Computed values

r2SCAN meta-GGA gives an O atom (bonded to 3 Ga; 2.75 Å from the defect) at an O vacancy (charge 0; the missing O was bonded to 2 In and 1 Ga; nearest metals In at 1.5 Å, Ga at 1.7 Å, Zn at 2.5 Å, In at 2.7 Å and Ga at 3.0 Å) in reduced-density amorphous InGaZnO₄ (ρ = 4.75 g cm⁻³) (remark: such values missed their lab check; a learned potential made the glass; includes a lasting rearrangement of the glass) a quadrupole coupling C_Q of ¹⁷O of 5.36 MHz and a field-gradient asymmetry η of 0.38. DD-PBE0 on HSE06 geometries predicts that Ir incorporated on the Zn sublattice in zinc oxide (ZnO) (charge +1, spin 1, about Cs symmetry, nucleus: O with 3 Zn at 1.96 to 2.04 Å and 1 Ir at 2.01 Å, 2.01 Å from the atom with the most spin, mean of 2 alike) has an isotropic ¹⁷O hyperfine coupling a of -18.4 MHz, an axial ¹⁷O hyperfine coupling b (A∥ = a + 2b) of 5.87 MHz and a net spin on the atom (in its Voronoi cell) of 0.147 electrons. ωB97M-V/C-PCM//B3LYP-D4 gives Si-Br scission by HF₂⁻ (aq., Si(SiH₃)₃-Br cluster for post-halogen-etch Si) (plus 4 explicit H2O, etchant conc. 1 M, proceeding associatively) (remark: this method missed its lab check; the change with temperature is unreliable; rough, as its top isn't a saddle) a log10 of the Eyring rate per bond in s⁻¹ (80 °C, 1 mol/L of etchant) of 8.5. transition-state theory with Eckart tunneling on ωB97M-V//ωB97X-D3(BJ) predicts that the gas-phase abstraction RhH(CO)4 + Br → Rh(CO)4 + HBr (remark: not checked against measurements; in ωB97M-V at 300 °C it's limited by collisions, so only an upper bound; overstated, as the saddle lies below the reactants) has a log10 of the reaction probability per collision (100 °C, high-pressure limit) of 0.0, a log10 of the reaction probability per collision (200 °C, high-pressure limit) of -0.1, a log10 of the reaction probability per collision (300 °C, high-pressure limit) of -0.2 and a log10 of the reaction probability per collision (400 °C, high-pressure limit) of -0.3. PBEsol on HSE06 geometries predicts that Ga incorporated on the Al sublattice adjacent to C incorporated on the O sublattice in corundum (Al₂O₃) (charge -1, spin 1/2, about C1 symmetry, nucleus: Al with 5 O at 1.88 to 2.05 Å and 1 C at 1.89 Å, 1.89 Å from the atom with the most spin) (remark: the isotropic part lacks core polarization) has an isotropic ²⁷Al hyperfine coupling a of -17.7 MHz and an axial ²⁷Al hyperfine coupling b (A∥ = a + 2b) of 2.72 MHz. rev-vdW-DF2 gives I loss from TaI₂* to give TaI* and I* on the Al-terminated (110) facet of Al₃Ta already carrying 9.3 C adatoms per nm² (surface cell area 1.4 nm²) (remark: this method puts whole depositions too far uphill; the surface itself rearranges; the layer rearranges into a lower form than its reference; a pose with a barely broken bond is lower; an adsorbed state may be short-lived; the layer has a lower arrangement that the search missed; the search may have missed a lower arrangement of the layer; may include a further rebuilding of the surface) a reaction energy (each species adsorbed separately) of -0.60 eV. DD-PBE0 on HSE06 geometries predicts that Si on Hf's site next to Ti on Hf's site in HfSiO4 in I41/amd (charge -1, spin 1/2, about Cs symmetry, nucleus: Si with 5 O at 1.69 to 1.94 Å and 1 Si at 2.55 Å, part of the defect, 3.31 Å from the atom with the most spin) (remark: the isotropic part lacks core polarization) has an isotropic ²⁹Si hyperfine coupling a of -3.74 MHz and an axial ²⁹Si hyperfine coupling b (A∥ = a + 2b) of -0.75 MHz. BEEF-vdW on rev-vdW-DF2 geometries predicts that an ordered monolayer of the alcohol C10H5F17O (R-OH → RO* + ½ H2, R = 1H,1H,2H,2H-perfluorodecyl) on clean RuAl(110) (remark: this kind of calculation missed its lab check; r2SCAN+rVV10's magnetism here may be an artefact) has a packing density with the lowest energy per molecule (out of 2.28, 2.66 and 3.19) of 3.19 molecules/nm². r2SCAN ΔSCF on r2SCAN+rVV10 geometries predicts that a C atom (in C6H18HfN3; bonded to 3 H and N; C-N 1.44 Å) of the adsorbed product of the step Hf(NMe2)4 → Hf(NMe2)3* + NMe2* on adsorbate-free Ta(110) (surface concentration Γ = 0.81 nm⁻²) (remark: not checked against measurements; the product may have lower forms) has an initial-state part of the C 1s shift (relative to C bonded to 3 H and N in gaseous Hf(NMe2)4, a mean over 8 such atoms, after adding the adsorbate-free surface's work function) of 1.45 eV. rev-vdW-DF2 gives the reaction Ru(PhEt)(chd)* → Ru(cyclo[C(CH2CH2)CHCHCHCHCH])(chd)* + H* on Ru(10-15) precovered with 5.9 NH per nm² (1.69 nm² cell, PhEt: ethylbenzene, chd: 1,3-cyclohexadiene) (remark: this method missed its lab check on clean surfaces' barriers; the layer rearranges into a higher form than its reference, and a lower one may exist; the search may have missed a lower arrangement of the layer) an energy of the transition state relative to the gas-phase reactant of -2.01 eV and an energy of the transition state less that on the clean surface, both relative to the gas of 3.02 eV. r2SCAN+rVV10 on r2SCAN geometries predicts that the recoil ejection of Hf from the surface of hydroxylated monoclinic HfO2(001), with 7.6 bridging OH per nm², then modified (OH replaced by F: 5.7 per nm²) (0 K, 1.06 nm² cell, Hf kicked outward along the normal, 4 Hf-O and 2 Hf-F bonds to the surface, 1.16 Å below the topmost atom) (remark: not checked against measurements) has a frozen-atom removal energy (to take neutral Hf far away with every atom frozen) of 25.73 eV. HSE06 hybrid DFT gives a substitutional Se impurity adjacent to a substitutional Au impurity in Si (total magnetic moment 1 μB for q = 0 and 0 μB for q = -1) (remark: such values missed their lab check) an emission width at 0 K (hole capture at charge -1) of 0.12 eV. DFT (PBEsol) predicts that the band of the O-H stretch of weakly hydrogen-bonded OH bonded to Si (the 2nd highest in wavenumber of 3 such; one mode per cell) at the reacting site after the step Hf-O-H* + HfCl4 → Hf-O-HfCl3* + HCl (earlier: HfCl4 binds at O-H and loses Cl as HCl, then H2O replaces the grafted group's Cl with OH, releasing HCl (three times)) on α-cristobalite SiO2(101) with 4.9 single silanols per nm² (1.6 nm² cell) (remark: not checked against measurements; the product may have lower forms; rough, from few k-points) has an infrared intensity (per cell, summed over both in-plane directions) of 480 km/mol. r2SCAN-D4 on a saddle from the learned potential OrbMol-v2 gives the gas-phase oxidative addition Ir(CH2CHCH2)(CO)3 + H2 → IrH2(CH2CHCH2)(CO)3 (remark: not checked against measurements; DFT didn't confirm this saddle) a transition-state electronic energy relative to the separated reactants (singlet path, step 1 of 2) of 62.8 kJ/mol and a transition-state electronic energy relative to the separated reactants (singlet path, step 2 of 2) of 54.0 kJ/mol. HISS + one-dimensional multiphonon theory with HSE06 coupling predicts that K incorporated on the Ga sublattice in monoclinic Ga₂O₃ (Ga site with O coordination number 6 and average bond distance 2.00 Å, supercell moment 1 μB for charge +1, 0 μB for charge 0) (remark: the same atoms are lower as another defect; the host also self-traps holes; from an extrapolated curve; such values missed their lab check badly, and real capture can be far faster) has a direct multiphonon capture cross-section at 300 K (hole capture at charge 0) of 1.2e-15 cm². harmonic transition-state theory on RPBE//rev-vdW-DF2 predicts that the reaction Ir(CH2CHCH2)3* → Ir(CH2CHCH2)2(CH2CCH2)* + H* on Ir(111) precovered with 3.7 NH per nm² (1.61 nm² cell) (remark: the layer rearranges into a lower form than its reference; counts from the reactant's rearranged layer; the top may be too high, as its layer is in a higher form than the reactant's; the search may have missed a lower arrangement of the layer; the barrier may be too low, as DFT didn't follow the whole path; may be too fast, as any rise to the separated fragments isn't counted; the reactant is unbound in this method, so this means little) has a log10 of the forward rate constant in s⁻¹ (200 °C) of 5.0, a log10 of the forward rate constant in s⁻¹ (300 °C) of 6.2 and a log10 of the forward rate constant in s⁻¹ (400 °C) of 7.1. HISS gives the carbon interstitial (C_i) in the vicinity of the SiO₂–4H-SiC(11-20) interface (1.3 Å into the amorphous SiO2 from interface 2, bonded to 1 C + 1 H + 1 O + 1 Si at charge +2, bonded to 1 O + 2 Si at charge -2, Fermi level at the VBM of 4H-SiC, against graphite) (remark: one site in one model; the defect moves or rebonds away from this site; not checked against measurements) a formation energy (charge +2) of 0.96 eV, a formation energy (charge +1) of 2.54 eV and a formation energy (charge 0) of 3.09 eV. ωB97M-V/SMD//B3LYP-D4 gives the Ge–H oxidation reaction between the germanium model cluster Ge(GeH₃)(OH)₂-H and H₂O₂ in water (3 extra explicit H2O, [etchant] = 1 M, multistep oxidation pathway) (remark: this method missed its lab check; ωB97M-V's barriers for Ge and SiGe are far above those from measured etch rates) a Gibbs energy barrier at 25 °C (largest rise from the reactants or any minimum reached first) of 146.0 kJ/mol, a log10 of the Eyring rate per bond in s⁻¹ (25 °C, 1 mol/L of etchant) of -12.8 and a log10 of the second-order Eyring rate constant per bond in L mol⁻¹ s⁻¹ (25 °C, dilute limit) of -12.8. HSE06 on r2SCAN geometries gives a Ga atom (bonded to 4 O; 3.37 Å from the defect) at an O vacancy with one H 3.9 Å away (charge -1; as H on metal; the missing O was bonded to 1 In, 2 Ga and 1 Zn; the metals nearest to the vacant site are Zn at 1.5 Å, Ga at 1.8 Å, Ga at 2.1 Å, Zn at 2.6 Å and In at 3.6 Å) in amorphous In-Ga-Zn oxide (In:Ga:Zn = 2:3:1) (remark: such values missed their lab check; a learned potential made the glass; metals trap two of the electrons, and in HSE06 such forms are almost never as stable as charge +1) a quadrupole coupling C_Q of ⁷¹Ga of -15.1 MHz. DD-PBE0 on HSE06 geometries predicts that Si on N's site next to Ti on Si's site in β-Si3N4 in P63/m (charge +2, spin 3/2, on the N site with 3 Si at a mean 1.74 Å, about Cs symmetry, nucleus: Si with 4 N at 1.73 to 1.75 Å, 4.14 Å from the atom with the most spin, mean of 2 alike) (remark: the ground state is unsure; the isotropic part lacks core polarization) has an isotropic ²⁹Si hyperfine coupling a of -6.06 MHz and an axial ²⁹Si hyperfine coupling b (A∥ = a + 2b) of -0.50 MHz. DD-PBE0 on HSE06 geometries predicts that Mg incorporated on the B sublattice adjacent to C incorporated on the B sublattice in h-BN (at the measured lattice, charge -1, spin 1/2, about C1 symmetry, nucleus: Mg with 4 N at 1.88 to 2.23 Å, part of the defect, 2.75 Å from the atom with the most spin) (remark: this charge is never the stable one) has a quadrupole coupling eQVzz/h of ²⁵Mg of 9.06 MHz and a net spin on the atom (in its Voronoi cell) of 0.023 electrons. r2SCAN ΔSCF predicts that La on Zr's site next to a vacancy of O in ZrSiO4 in I41/amd (charge -1, atom: Zr with 7 O at 2.09 to 2.28 Å, 2.3 Å from the defect) (remark: such values missed their lab check, which had only other elements) has a core-level Zr 3d binding-energy shift (relative to the perfect crystal) of -0.80 eV, an initial-state part of the Zr 3d shift (relative to the perfect crystal) of -0.43 eV and a final-state (screening) part of the Zr 3d shift (relative to the perfect crystal) of -0.37 eV. harmonic transition-state theory on rev-vdW-DF2 predicts that the elementary step SiHOC(CF₃)(CHC(CF₃)(O))* → SiH* + hfac* over Rh(100) (hfac: hexafluoroacetylacetonate) (remark: this method missed its lab check on barriers) has a log10 of the forward rate constant in s⁻¹ (200 °C) of 9.4, a log10 of the forward rate constant in s⁻¹ (300 °C) of 10.0, a log10 of the forward rate constant in s⁻¹ (400 °C) of 10.4 and a log10 of the backward rate constant in s⁻¹ (300 °C, per site at unit coverages) of 5.8. B2GP-PLYP-D3(BJ)//ωB97X-D3(BJ) predicts that the gas-phase reaction Sc(C(CH3)3)Cl₂ + e⁻ → ScCl₂ + C(CH3)3⁻ (remark: not checked against measurements) has a thermochemical threshold energy at 0 K of 2.94 eV. PBEsol ΔSCF on HSE06 geometries predicts that a Ga atom (bonded to 1 O at 1.89 Å and 3 N at 1.95 to 1.96 Å; 2.3 Å from the defect's centre; 0.7 Å into the GaN from the interface at the Ga face (0001) of GaN) at interstitial H (charge +1; 2.2 Å into the GaN from the interface at the Ga face (0001) of GaN) in a stack of Al₂O₃ layer on the (0001) surface of GaN (remark: atoms' shifts narrowly missed their lab check; one small model of the interface; the glass has partly ordered) has a core-level Ga 2p binding-energy shift (relative to the mean line inside the GaN without the defect) of 0.76 eV, an initial-state part of the Ga 2p shift (relative to the mean line inside the GaN without the defect) of 0.49 eV and a final-state (screening) part of the Ga 2p shift (relative to the mean line inside the GaN without the defect) of 0.27 eV. PBE0-D3(BJ)/SMD//B3LYP-D4 predicts that aqueous Ge-O scission with H₃PO₄ as the etching species (Ge(OH)₃-OSiH₃ cluster for SiGe oxide) (plus 4 explicit H2O, etchant conc. 1 M, proceeding associatively) (remark: this method missed its lab check) has a Gibbs energy barrier at 25 °C (largest rise from the reactants or any minimum reached first) of 45.6 kJ/mol and a log10 of the Eyring rate per bond in s⁻¹ (25 °C, 1 mol/L of etchant) of 4.8. r2SCAN ΔSCF predicts that a Zn atom (with a share of the trapped electrons; neighbours O at 1.96, 2.02 and 2.03 Å; nearest metal Zn at 2.40 Å; 1.83 Å from the defect) at an O vacancy holding one H (charge -1; as H on metal; the missing O was bonded to 4 Zn; nearest metals Zn at 1.6 Å, Zn at 1.8 Å, Zn at 1.8 Å, Zn at 2.3 Å and Zn at 3.1 Å) in amorphous In-Ga-Zn oxide (In:Ga:Zn = 1:3:6) (remark: not checked against measurements; a learned potential made the glass; metals trap two of the electrons, and in HSE06 such forms are almost never as stable as charge +1; without the cell's charged background, about 0.2 eV higher per unit of positive charge) has a core-level Zn 2p binding-energy shift (relative to its element's mean in the defect-free film) of -0.32 eV. PBE0-D3(BJ)//ωB97X-D3(BJ) predicts that the gas-phase dissociative electron attachment e⁻ + TeH(NHtBu) → Te(NHtBu)⁻ + H (remark: not checked against measurements) has a thermochemical threshold energy at 0 K of 0.95 eV. r2SCAN+rVV10 predicts that the reaction Zn(CH3)2(g) → ZnCH3* + CH3* (dissociative adsorption; ZnCH3 goes to the Sb atom and CH3 to the Al atom) at two bonded surface atoms (bare Al and bare Sb) on AlSb(110) surface without adsorbates (1.61 nm² surface cell) (remark: this method missed its lab check on barriers; no saddle was found; the barrier from the intact adsorbed state is unknown) has an activation barrier (from the start of the path) of 0.00 eV. HSE06 ΔSCF gives an N atom (bonded to 1 H at 1.01 Å and 2 Si at 1.67 to 1.72 Å; 5.7 Å from the defect's centre; 1.5 Å into the amorphous Si3N4 from the interface) at an N vacancy (charge 0; spin moment 1 μB; 1.2 Å into the amorphous Si3N4 from the interface) in a stack of Si3N4 on Si(111) (remark: atoms' shifts narrowly missed their lab check; one small model of the interface; the mean of any spin-split line) a core-level N 1s binding-energy shift (relative to the same atom without the defect) of -0.06 eV. HSE06 on r2SCAN geometries gives a Zn atom (bonded to 4 O at 1.88 to 2.01 Å) in amorphous multicomponent oxide with In, Ga and Zn cations in a mole ratio of 3:1:1 (undefected host, quenched structure no. 6) (remark: such values missed their lab check; a learned potential made the glass) a quadrupole coupling C_Q of ⁶⁷Zn of 20.7 MHz. CCSD(T)//ωB97X-D3(BJ) gives the gas-phase dissociation MoCpMe2 → MoMe2 + Cp (remark: not checked against measurements; a ground state's spin is unsure) a bond dissociation energy at 0 K of 3.47 eV.